Computed values

- Cs2NaSbBr6 (Fm-3m): r2SCAN+rVV10 distance to the convex hull 15 meV atom⁻¹, crystal binding energy relative to isolated atoms 2.93 eV atom⁻¹, crystallographic density D_x 4.16 g/cm³, energy of formation including the spin-orbit interaction -1.489 eV atom⁻¹